Task: estimate the r²SCAN ΔSCF on r²SCAN+rVV10 geometries result for a surface Zn atom (bonded to 3 O, and to N of the adsorbate; 1.4 Å below the adsorbate-free surface's top heavy atom) beside intact adsorbed Ta(NMe2)5 on InGaZnO4 (amorphous, bare surface) (0.86 nm⁻² coverage) (remark: its lab check passed, but had no case like this; one small patch, and a learned potential made the glass; partly dissociated, with a bond stretched by over 18%; at best metastable, as a reacted form is lower; a bond of the surface opens).
Answer: Zn 2p3/2 core-level shift with respect to the substrate line -0.29 eV, Zn 2p3/2 BE shift from the substrate line (initial-state part only) -0.14 eV and final-state (screening) contribution to the Zn 2p3/2 binding energy shift from the substrate line -0.15 eV

Q: What does r²SCAN ΔSCF on r²SCAN+rVV10 geometries give for a surface Zn atom (bonded to 3 O, and to Cl of the adsorbate; 1.4 Å below the adsorbate-free surface's top heavy atom; one of 3 alike) beside reacted BCl3 (split into BCl (on O) and 2 × Cl (on Zn)) on hydroxylated wurtzite ZnO(0001) with a bridging OH density of 5.6 × 10¹⁴ cm⁻² (0.92 nm⁻² coverage) (remark: its lab check passed, but had no case like this; the slab has an unscreened polarization field; the slab's own field lowers the top's lines by roughly 0.2 eV against the substrate's; other products may be lower)?
A: The Zn 2p3/2 core-level shift with respect to the substrate line is 0.45 eV and the Zn 2p3/2 BE shift from the substrate line (initial-state part only) is 0.36 eV.